DFT results

## MnCu [P4/mmm], using the MnPd cell parameters
DFT (LDA) results
net spin moment: 0.00 μB per atom

## YGaN2 [P-4m2], +0.5% strain applied along the [100] axis
PBEsol on HSE06 bands + SOC results
remark: doubtful
mean mobility of electrons over crystal directions at 300 K: 645.0 cm²/Vs
electron mobility parallel to the applied stress at 300 K: 658.4 cm²/Vs
mean transverse electron mobility (⊥ to the loading axis, 300 K): 638.4 cm²/Vs

## Li4Sn2Se3STe2 [P1]
DFT-HSE06 results
theoretical band gap: 2.46 eV

## Ir3RhCu [Cm]
LDA (VWN) results
electronic density of states near the Fermi level (within about 0.4 eV): 1.002 states/eV per atom

## Gd3ScO [Pm-3m], (001) biaxial strain, ε = +2.4%
rMS-RPBEl results
remark: not the ground state
electronic density of states near the Fermi level (within about 0.2 eV): 0.969 states/eV per atom
spin polarisation near the Fermi level: -21.75 %
maximum local spin moment: 6.994 μ_B

## cuprous nitrate [R-3c]
DFT-PBEsol results
theoretical band gap: 0.32 eV

## Ba2Mg2Sb2O [P63/mmc]
N12-SX results
theoretical Eg (direct): 1.894 eV

## Na3HF2 [Immm], +1.6% strain along the [001] axis, no transverse cell relaxation
r2SCAN+D3(BJ) results
theoretical band gap: 5.03 eV

## SnPb4S2Te3 [Cm]
DFT-r2SCAN results
effective mass of electrons: 0.20 m0

## ZnSiN2 [I-42d], -1% biaxial strain in the (110) plane
DFT-r2SCAN results
out-of-plane strain ε⊥ for the (110) orientation: 0.635 %

## TiPd [P4/nmm]
AM05 results
remark: doubtful
mean Fermi speed: 2.236 10⁵ m/s

## HfTiNi2W2 [Imm2]
DFT-r2SCAN results
electronic density of states near the Fermi level (within about 0.4 eV): 1.129 states/eV per atom
Γ-point frequency of the computational cell's topmost phonon branch: 302.8 cm^-1

## GaAl3SbAs3 [R3m], -3.6% uniaxial strain along [1-100], other dimensions held
PET-OMAD-S (machine-learned potential) results
wavenumber of the lowest-lying optical phonon at the Brillouin zone centre (negative if imaginary): 41.57 cm^-1

## MgCdTe2 [Amm2]
r2SCAN0 results
V/N: 34.5 Å^3/atom

## MgCo5 [P-62m]
DFT-PBEsol results
wavenumber of the lowest-lying optical phonon at the Brillouin zone centre (negative if imaginary): 114.9 cm^-1

## In3Al2AsSb4 [R3m], (0001) biaxial strain, ε = -1.5%
DFT-r2SCAN results
wavenumber of the lowest-lying optical phonon at the Brillouin zone centre (negative if imaginary): 28.48 cm^-1